Simulation summary

Formula & System & Theory & Isotropic ¹³C hyperfine coupling a [MHz] & Axial ¹³C hyperfine coupling b (A∥ = a + 2b) [MHz] & Net spin on the atom (in its Voronoi cell) [electrons] \\
\hline
β-SiC & $\mathrm{Cu_{Si}}$ center, 3C polytype, charge -1, spin 1, about C3v symmetry, nucleus: C with 4 Si at 1.88 to 1.90 Å, 4.77 Å from the atom with the most spin, mean of 6 alike & PBEsol on HSE06 geometries & 6.58 & 1.85 & 0.034 \\